Computed values

Pb<sub>2</sub>MgSn<sub>3</sub>S<sub>6</sub> in C2/m by hybrid DFT (HSE06) => strong-absorption edge at α = 10 × 10⁴ cm⁻¹ 1.679 eV, optical reflectivity at a wavelength of 589 nm 45.88 %, real part of the complex refractive index at 589 nm 4.964, extinction coefficient k at 589 nm 1.057, real part of the complex refractive index at 193 nm 1.113, extinction coefficient k at 193 nm 1.970
Cd4Hf3SnO12 in P-1, -3% uniaxial strain along [001] by DFT (r2SCAN) => strong-absorption edge at α = 10 × 10⁴ cm⁻¹ 4.330 eV, optical reflectivity at a wavelength of 589 nm 13.55 %, real part of the complex refractive index at 589 nm 2.165, extinction coefficient k at 589 nm 0.000, real part of the complex refractive index at 193 nm 2.591, extinction coefficient k at 193 nm 0.955
chalcopyrite silver indium diselenide by evGW0@r2SCAN => strong-absorption edge at α = 10 × 10⁴ cm⁻¹ 2.144 eV, optical reflectivity at a wavelength of 589 nm 25.17 %, real part of the complex refractive index at 589 nm 2.937, extinction coefficient k at 589 nm 0.447, real part of the complex refractive index at 193 nm 2.439, extinction coefficient k at 193 nm 1.613; vs experimental value: refractive index = 2.62 (chalcopyrite, at 10600 nm)
cubic dimagnesium germanide by DFT-PBEsol => strong-absorption edge at α = 10 × 10⁴ cm⁻¹ 1.718 eV, optical reflectivity at a wavelength of 589 nm 52.40 %, real part of the complex refractive index at 589 nm 5.846, extinction coefficient k at 589 nm 1.503, real part of the complex refractive index at 193 nm 0.429, extinction coefficient k at 193 nm 2.108; vs experimental value: refractive index = 3.9 (at 550 nm, approximate value)
BaPbCu<sub>2</sub>Se<sub>2</sub>F<sub>2</sub> in P4mm by WC => strong-absorption edge at α = 10 × 10⁴ cm⁻¹ 1.503 eV, optical reflectivity at a wavelength of 589 nm 27.71 %, real part of the complex refractive index at 589 nm 3.070, extinction coefficient k at 589 nm 0.651, real part of the complex refractive index at 193 nm 1.919, extinction coefficient k at 193 nm 2.046
CsKGe<sub>2</sub>P<sub>2</sub> in P3m1 by hybrid DFT (HSE06) => strong-absorption edge at α = 10 × 10⁴ cm⁻¹ 2.246 eV, optical reflectivity at a wavelength of 589 nm 31.04 %, real part of the complex refractive index at 589 nm 3.481, extinction coefficient k at 589 nm 0.335, real part of the complex refractive index at 193 nm 1.400, extinction coefficient k at 193 nm 1.978
BaSrO<sub>4</sub> in C2/m, at p = 12 GPa by DFT-PBEsol => strong-absorption edge at α = 10 × 10⁴ cm⁻¹ 6.219 eV, optical reflectivity at a wavelength of 589 nm 11.54 %, real part of the complex refractive index at 589 nm 2.029, extinction coefficient k at 589 nm 0.000, real part of the complex refractive index at 193 nm 2.734, extinction coefficient k at 193 nm 0.271
AgInS<sub>2</sub>O<sub>8</sub> in C2/m by r2SCAN0 => strong-absorption edge at α = 10 × 10⁴ cm⁻¹ 8.398 eV, optical reflectivity at a wavelength of 589 nm 5.171 %, real part of the complex refractive index at 589 nm 1.589, extinction coefficient k at 589 nm 0.000, real part of the complex refractive index at 193 nm 1.788, extinction coefficient k at 193 nm 0.086
Ag3LaAs2 in P-3m1 by hybrid DFT (HSE06) => strong-absorption edge at α = 10 × 10⁴ cm⁻¹ 1.280 eV, optical reflectivity at a wavelength of 589 nm 52.28 %, real part of the complex refractive index at 589 nm 4.548, extinction coefficient k at 589 nm 2.710, real part of the complex refractive index at 193 nm 1.550, extinction coefficient k at 193 nm 1.968
La<sub>2</sub>LuAlO<sub>6</sub> in I4/m by SCAN+rVV10 => strong-absorption edge at α = 10 × 10⁴ cm⁻¹ 4.915 eV, optical reflectivity at a wavelength of 589 nm 13.87 %, real part of the complex refractive index at 589 nm 2.187, extinction coefficient k at 589 nm 0.000, real part of the complex refractive index at 193 nm 2.683, extinction coefficient k at 193 nm 0.633
ZnO in P3m1 by DFT (r2SCAN) => strong-absorption edge at α = 10 × 10⁴ cm⁻¹ 3.030 eV, optical reflectivity at a wavelength of 589 nm 12.52 %, real part of the complex refractive index at 589 nm 2.039, extinction coefficient k at 589 nm 0.297, real part of the complex refractive index at 193 nm 2.011, extinction coefficient k at 193 nm 0.400; vs experimental value: ZnO (zincite, P63mc): refractive index = 2.008 (at 589 nm)
K<sub>2</sub>TiBr<sub>4</sub>I<sub>2</sub> in C2/m, at p = 3 GPa by DFT (r2SCAN) => strong-absorption edge at α = 10 × 10⁴ cm⁻¹ 1.592 eV, optical reflectivity at a wavelength of 589 nm 21.65 %, real part of the complex refractive index at 589 nm 2.182, extinction coefficient k at 589 nm 1.008, real part of the complex refractive index at 193 nm 1.921, extinction coefficient k at 193 nm 0.331
InAl<sub>5</sub>P<sub>2</sub>As<sub>4</sub> in P3m1, -1% (0001) biaxial strain by DFT-PBEsol => strong-absorption edge at α = 10 × 10⁴ cm⁻¹ 2.509 eV, optical reflectivity at a wavelength of 589 nm 33.75 %, real part of the complex refractive index at 589 nm 3.769, extinction coefficient k at 589 nm 0.114, real part of the complex refractive index at 193 nm 1.202, extinction coefficient k at 193 nm 2.652
InGaN<sub>2</sub> in P-3m1 by MS2 => strong-absorption edge at α = 10 × 10⁴ cm⁻¹ 3.041 eV, optical reflectivity at a wavelength of 589 nm 27.91 %, real part of the complex refractive index at 589 nm 3.225, extinction coefficient k at 589 nm 0.213, real part of the complex refractive index at 193 nm 1.933, extinction coefficient k at 193 nm 2.568
alpha-PbO2-type stannic oxide in Pbcn, -4.5% (100) biaxial strain, out-of-plane dimension fixed by SCAN => strong-absorption edge at α = 10 × 10⁴ cm⁻¹ 4.819 eV, optical reflectivity at a wavelength of 589 nm 10.80 %, real part of the complex refractive index at 589 nm 1.979, extinction coefficient k at 589 nm 0.000, real part of the complex refractive index at 193 nm 2.218, extinction coefficient k at 193 nm 0.354; vs experimental value: unstrained SnO2 (rutile, P42/mnm): refractive index = 2.006
NaCuBi<sub>2</sub>O<sub>2</sub>S<sub>2</sub> in P-4m2 by r2SCAN+D3(BJ) => strong-absorption edge at α = 10 × 10⁴ cm⁻¹ 2.395 eV, optical reflectivity at a wavelength of 589 nm 29.54 %, real part of the complex refractive index at 589 nm 3.369, extinction coefficient k at 589 nm 0.191, real part of the complex refractive index at 193 nm 1.927, extinction coefficient k at 193 nm 2.180
SrCuSF in P4/nmm, uniaxial [001] strain of -3.6% by PBEsol+D3(BJ) => strong-absorption edge at α = 10 × 10⁴ cm⁻¹ 2.745 eV, optical reflectivity at a wavelength of 589 nm 22.76 %, real part of the complex refractive index at 589 nm 2.821, extinction coefficient k at 589 nm 0.089, real part of the complex refractive index at 193 nm 2.092, extinction coefficient k at 193 nm 0.933
PbHfS<sub>3</sub> in R-3 by DFT-PBEsol => strong-absorption edge at α = 10 × 10⁴ cm⁻¹ 1.955 eV, optical reflectivity at a wavelength of 589 nm 40.78 %, real part of the complex refractive index at 589 nm 4.377, extinction coefficient k at 589 nm 0.808, real part of the complex refractive index at 193 nm 1.876, extinction coefficient k at 193 nm 1.666
Ba<sub>2</sub>AgLiTe<sub>2</sub>F<sub>2</sub> in P-4m2 by hybrid DFT (HSE06) => strong-absorption edge at α = 10 × 10⁴ cm⁻¹ 3.662 eV, optical reflectivity at a wavelength of 589 nm 16.39 %, real part of the complex refractive index at 589 nm 2.361, extinction coefficient k at 589 nm 0.000, real part of the complex refractive index at 193 nm 1.528, extinction coefficient k at 193 nm 1.749
Cd<sub>4</sub>ZnS<sub>5</sub> in I-4m2, -2.4% (001) biaxial strain, out-of-plane dimension fixed by DFT-PBEsol => strong-absorption edge at α = 10 × 10⁴ cm⁻¹ 2.861 eV, optical reflectivity at a wavelength of 589 nm 21.37 %, real part of the complex refractive index at 589 nm 2.692, real part of the complex refractive index at 193 nm 2.245, extinction coefficient k at 193 nm 1.907
La<sub>3</sub>O<sub>4</sub>At in P4/mmm by hybrid DFT (HSE06) => strong-absorption edge at α = 10 × 10⁴ cm⁻¹ 4.381 eV, optical reflectivity at a wavelength of 589 nm 12.80 %, real part of the complex refractive index at 589 nm 2.114, extinction coefficient k at 589 nm 0.000, real part of the complex refractive index at 193 nm 2.808, extinction coefficient k at 193 nm 0.825
Sb<sub>2</sub>SeO<sub>6</sub> in Ccce by hybrid DFT (HSE06) => strong-absorption edge at α = 10 × 10⁴ cm⁻¹ 3.689 eV, optical reflectivity at a wavelength of 589 nm 19.12 %, real part of the complex refractive index at 589 nm 2.554, extinction coefficient k at 589 nm 0.000, real part of the complex refractive index at 193 nm 2.702, extinction coefficient k at 193 nm 1.637
InB3N2P2 in Pmm2, +3% biaxial strain in the (010) plane, other dimensions held by mBJ => strong-absorption edge at α = 10 × 10⁴ cm⁻¹ 1.256 eV, optical reflectivity at a wavelength of 589 nm 31.61 %, real part of the complex refractive index at 589 nm 2.949, extinction coefficient k at 589 nm 1.286, real part of the complex refractive index at 193 nm 1.999, extinction coefficient k at 193 nm 0.782
wurtzite gallium(III) arsenide, sheared by +3.6% between the [0001] and [1-100] axes by DFT (r2SCAN) => strong-absorption edge at α = 10 × 10⁴ cm⁻¹ 2.374 eV, optical reflectivity at a wavelength of 589 nm 34.84 %, real part of the complex refractive index at 589 nm 3.864, extinction coefficient k at 589 nm 0.247, real part of the complex refractive index at 193 nm 1.365, extinction coefficient k at 193 nm 2.844; vs experimental value: unstrained GaAs (F-43m): refractive index = 3.37 (near infrared)
SrCa<sub>2</sub>WN<sub>4</sub> in Pmn2<sub>1</sub> by mBJ => strong-absorption edge at α = 10 × 10⁴ cm⁻¹ 4.256 eV, optical reflectivity at a wavelength of 589 nm 14.40 %, real part of the complex refractive index at 589 nm 2.223, extinction coefficient k at 589 nm 0.000, real part of the complex refractive index at 193 nm 2.251, extinction coefficient k at 193 nm 0.927
Li3LaAs2 in P-3m1 by GW (G₀W₀@HSE06) => strong-absorption edge at α = 10 × 10⁴ cm⁻¹ 1.728 eV, optical reflectivity at a wavelength of 589 nm 35.06 %, real part of the complex refractive index at 589 nm 3.675, extinction coefficient k at 589 nm 0.882, real part of the complex refractive index at 193 nm 1.748, extinction coefficient k at 193 nm 2.339
Na<sub>2</sub>ScBiSe<sub>2</sub>S<sub>2</sub> in P2/m, +1.5% (001) biaxial strain by LC-ωPBE => strong-absorption edge at α = 10 × 10⁴ cm⁻¹ 7.681 eV, optical reflectivity at a wavelength of 589 nm 12.55 %, real part of the complex refractive index at 589 nm 2.097, extinction coefficient k at 589 nm 0.000, real part of the complex refractive index at 193 nm 2.582, extinction coefficient k at 193 nm 0.000
elemental nitrogen in Immm, at p = 4.5 GPa by HSE06+D3 => strong-absorption edge at α = 10 × 10⁴ cm⁻¹ 9.377 eV, optical reflectivity at a wavelength of 589 nm 3.890 %, real part of the complex refractive index at 589 nm 1.491, extinction coefficient k at 589 nm 0.000, real part of the complex refractive index at 193 nm 1.606, extinction coefficient k at 193 nm 0.000; vs experimental value: N2 (solid) at ambient pressure: refractive index = 1.22 (4 K)
K<sub>2</sub>Au<sub>2</sub>TiSe<sub>4</sub> in C222 by DFT-PBEsol => strong-absorption edge at α = 10 × 10⁴ cm⁻¹ 1.724 eV, optical reflectivity at a wavelength of 589 nm 34.29 %, real part of the complex refractive index at 589 nm 3.492, extinction coefficient k at 589 nm 1.040, real part of the complex refractive index at 193 nm 1.972, extinction coefficient k at 193 nm 1.493
In<sub>4</sub>Al<sub>2</sub>Sb<sub>3</sub>As<sub>3</sub> in P-4m2, -2.4% (001) biaxial strain by hybrid DFT (HSE06) => strong-absorption edge at α = 10 × 10⁴ cm⁻¹ 2.075 eV, optical reflectivity at a wavelength of 589 nm 35.03 %, real part of the complex refractive index at 589 nm 3.831, real part of the complex refractive index at 193 nm 1.057, extinction coefficient k at 193 nm 2.478
Cd<sub>3</sub>HgSSe<sub>3</sub> in Pm by hybrid DFT (HSE06) => strong-absorption edge at α = 10 × 10⁴ cm⁻¹ 2.885 eV, optical reflectivity at a wavelength of 589 nm 18.43 %, real part of the complex refractive index at 589 nm 2.466, extinction coefficient k at 589 nm 0.281, real part of the complex refractive index at 193 nm 2.119, extinction coefficient k at 193 nm 1.221
beta-MoSi2 in P6222 by DFT (r2SCAN) => strong-absorption edge at α = 10 × 10⁴ cm⁻¹ 1.330 eV, optical reflectivity at a wavelength of 589 nm 55.08 %, real part of the complex refractive index at 589 nm 5.486, real part of the complex refractive index at 193 nm 2.530, extinction coefficient k at 193 nm 3.679; vs experimental value: MoSi2 (I4/mmm): refractive index = 4.752 (in the basal plane)